Calculated properties

Compound  Symmetry  Theory  Ce spin moment magnitude (with SOC) [Bohr magnetons]  Total ms (with SOC) [μB per formula unit]
Sr2CePaP4  P2/m  r2SCAN+rVV10  0.81  0.89